Compound	Space group	System	Method	Remark	Result
cadmium tin bromide (Cd2SnBr6)	C2/m	In-on-Cd substitution, 1 in 8	r²SCAN+rVV10	-	total spin magnetic moment of the cell 1 μ_B; largest local magnetic moment (spin contribution) 0.389 μ_B
Mo2Se3Te	P-6m2	Cl-on-Te substitution, 1 in 6	DD-r²SCANH	doubtful	total spin magnetic moment of the cell 1 μ_B